Computed values

1. reaction Mo(CH2CHCH2)Cp(CO)2(g) + 3 chd(g) → Mo(s) + 3 C6H6(g) + 8/3 CH3CHCH2(g) + 2 CO(g), chd: 1,3-cyclohexadiene: ωB97M(2) with measured sublimation enthalpies (remark: the same calculation in ωB97M-V missed its lab check) reaction enthalpy at 298 K -0.78 eV
2. reaction 1/2 [RhCl(CO)2]2(g) + 1/10 Si2H6(g) → Rh(s) + 1/5 SiCl2(g) + 2 CO(g) + 3/5 HCl(g): ωB97M-V with measured sublimation enthalpies (remark: this method missed its lab check) reaction enthalpy at 298 K 0.47 eV
3. the reaction Ru(EtCp)(dmpd)(g) + 14 O2(g) → Ru(s) + 14 CO2(g) + 10 H2(g), dmpd: 2,4-dimethylpentadienyl: ωB97M(2) with measured sublimation enthalpies (remark: the same calculation in ωB97M-V missed its lab check) reaction enthalpy at 298 K -56.94 eV
4. reaction Ti(N(CH3)2)3Cp(g) + Si2Cl6(g) + 4 H2(g) → TiSi2(s) + 3 CH3NCH2(g) + 5/2 C2H4(g) + 6 HCl(g): CCSD(T) with measured sublimation enthalpies and rev-vdW-DF2's formation energy of the solid reaction enthalpy at 298 K 7.84 eV
5. reaction Ir(Me-amd)(CO)2(g) → Ir(s) + CH3CHNCH3(g) + HCN(g) + 2 CO(g) + 1/2 H2(g), Me-amd: N,N'-dimethylacetamidinate: ωB97M-V with measured sublimation enthalpies (remark: this method missed its lab check) reaction enthalpy at 298 K 1.97 eV
6. the reaction 2 MoOCl4(g) + 7 SiH2I2(g) → MoSi2(s) + MoO2Cl2(g) + 3/2 SiCl4(g) + 7/2 SiI4(g) + 7 H2(g): ωB97M(2) with measured sublimation enthalpies and rev-vdW-DF2's formation energy of the solid (remark: the same calculation in ωB97M-V missed its lab check) reaction enthalpy at 298 K -7.04 eV